| Crystal | Space group | System | measured | Method | Remark | Result |
|---|---|---|---|---|---|---|
| cluster of 4 magnesium atoms on a silanized, (101)-oriented α-cristobalite SiO2 substrate with 2.4 trimethylsilyloxy and 2.4 OH groups per square nanometre | - | unreacted with the surface | - | HSE06+D3(BJ)//r2SCAN+rVV10 | the same calculation in r2SCAN+rVV10 missed its lab check; the flat form isn't level | heaped or upright minus flat-lying energy difference -0.45 eV |
| V_O + NH complex near the a-HfO2/a-In2O3 interface | - | 2.4 Å into the amorphous In2O3 from interface 1 | - | HSE | one site in one model; the glass itself may hold the carrier; the passivant doesn't stay bonded at the defect; the defect moves or rebonds away from this site; includes a wider rearrangement of the stack; this method missed its lab check | ε(+6/+5) − E_VBM, a-In2O3 1.08 eV; ε(+5/+3) − E_VBM, a-In2O3 1.52 eV |
| hydroxyl-covered (0001) face of alpha-Al2O3 with 15.3 bridged OH groups/nm² | - | band of the O-H stretch of weakly hydrogen-bonded OH bonded to two Al (2 modes per cell) at the reacting site after the step O-H* + HfCl4 → O-HfCl3* + HCl, 1.4 nm² cell | - | r2SCAN+rVV10 | the product may have lower forms | bond length averaged over the stretching bonds 0.964 angstrom; bond-parallel Cartesian force constant k_∥ between the two bonded atoms 47.7 eV/Å²; H···Cl H-bond distance 2.33 angstrom |
| hafnia | Pca21 | Si-on-Hf substitution (SiHf), charge -1, C1 symmetry, local vibrational mode: the only one, mainly a stretch of O-Si | - | RPBE at r2SCAN's lattice | its lab check passed, but had no case like this; may lie within the host's longitudinal optical band | ω_harm 781 cm-1 |
| a-Ga-Zn-O (cation ratio Ga:Zn = 5:1) | - | Ga atom (bonded to 5 O; to 4 O without the defect; 2.71 Å from the defect) at interstitial H (charge -1; as a hydroxyl; nearest metals Ga at 2.3 Å, Ga at 2.6 Å, Ga at 2.7 Å, Zn at 3.0 Å and Ga at 3.2 Å) | - | HSE06 on r2SCAN geometries | such values missed their lab check; a learned potential made the glass; metals trap two of the electrons; includes a lasting rearrangement of the glass | ⁷¹Ga QCC (C_Q) 12.1 MHz |
| amorphous In-Ga-Zn oxide (In:Ga:Zn = 2:3:1) | - | O atom (neighbours Ga at 1.83 Å (which has 4 O), Zn at 1.89 Å (5 O), In at 2.16 Å (5 O); 2.97 Å from the defect) at an O vacancy (charge 0; the missing O was bonded to 2 In and 1 Ga; nearest metals Ga at 1.5 Å, In at 2.4 Å, In at 2.5 Å, Zn at 2.9 Å and Ga at 2.9 Å), 1 eV broadening, energy scale calibrated to ZnO's measured peak | - | LAK with a full core hole on r2SCAN geometries | such values missed their lab check; a learned potential made the glass | O K-edge XANES onset energy at σ = 0.25 Mb 531.91 eV; center of gravity of the O K-edge absorption from 528 to 548 eV 538.36 eV; energy of the 1st of 4 peaks in the oxygen K-edge X-ray absorption spectrum 533.9 eV; energy position of oxygen K-edge XANES peak 2 of 4 535.6 eV; energy of the 3rd of 4 absorption maxima at the oxygen K edge 537.8 eV; photon energy of the 4th of 4 absorption maxima at the oxygen K edge 540.3 eV |
| cubic Sc2O3 | Ia-3 | Mg on Sc's site next to interstitial H, charge 0, C1 symmetry, local vibrational mode: the highest of 3, mainly a stretch of O-H | - | r²SCAN | rough, as the stretch pulls hard on its neighbours | ω_harm 2828 cm-1; harmonic frequency with the defect's H replaced by D 2068 cm-1; harmonic LVM frequency with one ¹⁶O located 1.01 Å from the defect H replaced by ¹⁸O 2818 cm-1 |
| gas-phase dissociative electron attachment e⁻ + SeH(OSiMe3) → Se(OSiMe3) + H⁻ | - | - | - | CCSD(T)//ωB97X-D3(BJ) | not checked against measurements | thermodynamic energy threshold E_thr at 0 K 2.26 eV |
| zirconium(11-20) surface | P63/mmc | 16.2 Å slab, relaxed in the 1×1 cell, cut between atomic planes 1.62 Å apart | Zr (α, P63/mmc): work function = 4.05 eV | r²SCAN | r2SCAN probably overstates the clean faces' magnetism | workfunction 3.04 eV |
| the aqueous cleavage of the Si-O bond of Si(NH2)2(OH)-OSiH3 (a cluster model of silicon oxynitride) by HF with HCl | - | 3 further explicit waters, etchant at 1 mol/L, its parts already together, an alternative to the lowest path found, associative path | - | ωB97M-V/C-PCM//B3LYP-D4 | this method missed its lab check | ΔG‡ at 25 °C (maximum rise in G from the reactants or any prior minimum) 42.1 kJ/mol |
| germanium | - | N-B pair (NGe–BGe), at the measured lattice, charge 0, C3v symmetry, local vibrational mode: the 2nd highest of 3, 2-fold degenerate | - | GGA-PBEsol | - | harmonic vibrational frequency (64-site supercell, single k-point) 553 cm-1 |
| gaseous InMe2(OAc) | - | name: (acetato)dimethylindium | - | G0W0@ωB97X-D3(BJ)//ωB97X-D3(BJ) | not checked against measurements | negative of the energy of occupied level 8 relative to vacuum, counted from the highest, degenerate levels grouped 14.3 eV; negative of the energy of occupied level 9 relative to vacuum, counted from the highest, degenerate levels grouped 15.8 eV; negative of the energy of occupied level 10 relative to vacuum, counted from the highest, degenerate levels grouped 16.0 eV; negative of the energy of occupied level 11 relative to vacuum, counted from the highest, degenerate levels grouped 18.2 eV; negative of the energy of occupied level 12 relative to vacuum, counted from the highest, degenerate levels grouped 21.7 eV; negative of the energy of occupied level 13 relative to vacuum, counted from the highest, degenerate levels grouped 21.8 eV |
| cubic yttria | - | N-N pair (NO–NO), charge +1, spin 1/2, about C2 symmetry, nucleus: Y with 5 O at 2.23 to 2.30 Å and 1 N at 2.46 Å, 2.46 Å from the atom with the most spin, mean of 4 alike | - | r2SCAN on HSE06 geometries | the isotropic part lacks core polarization | ⁸⁹Y Fermi contact coupling a_iso -23.7 MHz; anisotropic ⁸⁹Y hyperfine parameter b (A∥ = a + 2b) -2.77 MHz |
| MoCp2Cl2 adsorbed on Mo(110) precovered with 11.4 H per nm² | - | 1.75 nm² cell | - | rev-vdW-DF2 | an adsorbed state may be short-lived | net charge of the adsorbed species by Bader analysis -0.40 e; adsorption-induced work function change -1.44 eV; top harmonic vibrational frequency of the adsorbed species 3166 cm-1 |
| MoC | P-6m2 | Ge migration by the vacancy mechanism, on Mo's site, paired with a vacancy of Mo, rich limits set by the pure elements or spontaneous vacancies, ignoring other compounds | - | PBEsol on r2SCAN geometries | the same calculation in r2SCAN missed its lab check; diffusion in real samples may be far faster | Mo-rich activation energy for diffusion via equilibrium vacancies 8.66 eV; C-rich activation energy for diffusion via equilibrium vacancies 8.21 eV |
| HI adsorbed on Si-terminated tetragonal WSi2(112) precovered with 14.5 F per nm² | - | 1.24 nm² cell | - | rev-vdW-DF2 | the surface itself rearranges; the layer rearranges into a lower form than its reference; the layer has a lower arrangement that the search missed; may include a further rebuilding of the surface | r(I–H) within the adsorbate 1.63 angstrom |
| CH3C(C)(CH3)NH2 on the (110) surface of tungsten | - | - | - | RPBE//rev-vdW-DF2 | the same calculation in rev-vdW-DF2 missed its lab check | formation energy w.r.t. CH4(g) + NH3(g) + H2(g) 3.02 eV |
| the reaction SiH3SiH2* → SiH3* + SiH2* on Si-terminated HfSi(210) (axes b < c < a) | - | - | - | harmonic transition-state theory on RPBE//rev-vdW-DF2 | an adsorbate has partly split | log10 of the rate constant of the forward reaction in s⁻¹ at 200 °C 5.0; log10 of the rate constant of the forward reaction in s⁻¹ at 300 °C 6.4; log10 of the rate constant of the forward reaction in s⁻¹ at 400 °C 7.4 |
| a single Mn adatom at a B step (with a triangular microfacet) of Au(111) | - | - | - | r2SCAN+rVV10 | the adatom is metastable, as it's lower once it enters or rearranges the surface | adatom energy at the step bottom relative to the terrace -0.731 eV |
| AlN(0001), with OH on three in four of the top Al atoms and H2O on the rest | - | recoil ejection of H from the surface, kick along the outward normal to the H atom, which has 1 H-O bond to the surface and is outermost, 1.00 nm² cell at 0 K | - | r2SCAN molecular dynamics | not checked against measurements | minimum recoil kinetic energy needed to escape the surface 6.04 eV; ratio of the threshold recoil energy T_th to the fixed-atom removal energy E_rem 1.13 |
| Si0.5Ge0.5(100), with OH on each dimer's Si and H on its Ge, on alternate sides of the row | - | Ti atom (in Cl3Ti; bonded to 3 Cl, and to O of the surface) of the adsorbed product of the step O-H* + TiCl4 → O-TiCl3* + HCl, coverage 0.82 per nm² | - | PBEsol ΔSCF on r2SCAN+rVV10 geometries | not checked against measurements; one random arrangement of the alloy; the product may have lower forms; less sure, as electrons probably drifted into a level that the hole pulls down; less sure for a transition metal in a compound | shift in Ti 2p3/2 core ionisation energy relative to titanium attached to 4 Cl in TiCl4 gas -3.55 eV |
| phosphorus substituted on an Ni site at the coincidence interface of Pnma NiSi(010) with Ta-terminated TaN(0001) in the WC structure | - | one solute atom per 1.42 nm², matched at 5:19 surface cells, rotated by 7.4°, TaN strained by 3.5% and -3% | - | GGA-PBEsol | the same calculation in r2SCAN missed its lab check; an idealized interface, with no sites tried inside the TaN; the conductor would break within itself first | solute-induced change in the work of separation per solute atom in the Rice-Wang model, solute on the TaN side after fracture (negative = embrittling) -1.76 eV |
| •Si≡O_3 centre near the Si(001)/SiO2 interface (model 4) | - | 3.3 Å into the amorphous SiO2 from interface 1, total charge 0, reaction: Si• + H2O → Si-OH + H | - | r2SCAN+rVV10 + transition-state theory with a kT/h prefactor | one path at one site in one model; the bonds that change differ from those named; a higher saddle may be missing; only one step of a longer route, starting from an intermediate; not checked against measurements | base-10 logarithm of the reverse rate constant (s⁻¹) including zero-point energy at 125 °C 5.3; base-10 logarithm of the reverse rate constant (s⁻¹) including zero-point energy at 400 °C 8.6 |
| gaseous n-C6H14 | - | name: hexane | - | G0W0@ωB97X-D3(BJ)//ωB97X-D3(BJ) | not checked against measurements | negative of the energy of occupied level 16 relative to vacuum, counted from the highest, degenerate levels grouped 21.1 eV; negative of the energy of occupied level 17 relative to vacuum, counted from the highest, degenerate levels grouped 23.0 eV; negative of the energy of occupied level 18 relative to vacuum, counted from the highest, degenerate levels grouped 24.6 eV; negative of the energy of occupied level 19 relative to vacuum, counted from the highest, degenerate levels grouped 25.5 eV |
| an Al vacancy near the interface of pseudomorphic Al0.25Ga0.75N on GaN(0001) | - | 1.6 Å into the Al0.25Ga0.75N from interface 1, the Ga face, (0001), of GaN against Al0.25Ga0.75N, at a site bonded to 4 N | - | HISS | one site in one model; a metastable level in HSE06; the defect moves or rebonds away from this site; a broken-symmetry spin state; the same calculation in HSE06 missed its lab check | +2/+1 CTL relative to the GaN VBM 0.36 eV |
| second TS for breaking the Si-Si bond of SiH2(SiH3)-SiH3 (model cluster for silicon) by HF in water | - | 2 further explicit waters, etchant at 1 mol/L, associative path; at this point: Si-Si breaks and H transfer | - | B3LYP-D4/C-PCM | - | r(Si–Si_leaving) 2.739 angstrom; absolute value of the imaginary frequency 102 cm-1 |
| aqueous SiF3-OSiH3 + HF2⁻ reaction (Si–O cleavage, SiO2 cluster model) | - | 2 further explicit waters, etchant at 1 mol/L, associative path | - | r2SCAN-D4/SMD//B3LYP-D4 | this method missed its lab check; the change with temperature is unreliable; rough, as its top isn't a saddle | common logarithm of the transition-state theory (TST) rate per bond per second in 1 molar etchant at 80 °C 8.0 |
| single Cl atom on NiSi(111) (Ni/Si termination) with 2.6 preadsorbed PF3 per nm² | - | 1.16 nm² cell | - | optB88-vdW//rev-vdW-DF2 | the same calculation in rev-vdW-DF2 missed its lab check on clean surfaces | adsorption energy E_ads (negative = bound) -3.91 eV; shift in adsorption energy vs. the clean surface (positive if weaker) -0.09 eV |
| amorphous In-Zn oxide (In:Zn = 2:1) | - | O atom (bonded to 3 In and 1 Zn; 2.84 Å from the defect) at interstitial H (charge -1; as H on metal; nearest metals In at 1.9 Å, In at 2.0 Å, Zn at 2.9 Å, In at 3.1 Å and In at 3.1 Å) | - | r²SCAN | such values missed their lab check; a learned potential made the glass; usually not the lowest form at this charge | ¹⁷O QCC (C_Q) -3.24 MHz; η (EFG) 0.75 |
| CH3CH(CH2)CH3 elimination step Al(CH3CH(CH2)CH3)(Cp)* ⟶ Al(Cp)* + CH3CH(CH2)CH3* on a Ni2Al3(10-11) slab with Al termination | - | - | - | rev-vdW-DF2 | this method puts whole depositions too far uphill | reaction energy at infinite separation of the adsorbed species -0.38 eV |
| PtAl | P213 | isolated 0.73 nm thick (100) slab, 6 atomic layers, both faces Al/Pt-terminated and cut 0.92 Å above the next Al/Pt layer, with 4.2 O atoms/nm² adsorbed in an ordered layer on the top face | - | RPBE on rescaled r2SCAN geometries | this method missed its lab check on elements' work functions | work function Φ averaged over both faces 4.77 eV |
| Si DB with Si_2O backbonding near the HfSiO4/Si(001) interface | - | 0.7 Å into the Si from interface 1, the upper (001) face of Si against HfSiO4, total charge 0, reaction: among the atoms of Si• + HCl, a step that breaks O-Hf and O-H and forms Si-H and Si-Cl | - | HISS | one path at one site in one model; a more direct path may be much lower; not checked against measurements | reverse activation energy 1.41 eV |